| formula | space group | case | theory | energy of formation [eV] |
|---|---|---|---|---|
| Nb2Sn | I4/mmm | neutral Sn vacancy, 27-atom cell, Nb-rich | PET-OMAD-S (machine-learned potential) | 2.94 |
| CaPbTi₂O₆ | Amm2 | neutral oxygen vacancy (site 3 of 4), 30-atom cell, μi = μi(pure element) | HSE06 | 5.31 |